First-principles data

## Pnma NiSi(010) ∥ TaN(0001) (WC-type, Ta-terminated) coincidence interface with As on an Si site, one solute per 1.42 nm² of interface, lattice-matched at 5:19 surface cells with a 7.4° twist, mismatch strain of 3.5% and -3% taken up by TaN
RPBE results
remark: not checked against measurements; an idealized interface, with no sites tried inside the TaN
ΔE_seg for the lowest-energy segregation site, bulk NiSi substitutional reference (negative = attractive): -0.26 eV

## Mn substituting for Si at the (101) twin boundary in MnP-type NiSi, substituting on the most open Si site, one solute atom per 1.01 nm²
DFT (r2SCAN) results
remark: not checked against measurements
segregation energy from substitutional solution in the NiSi bulk (negative when the solute is bound): -0.38 eV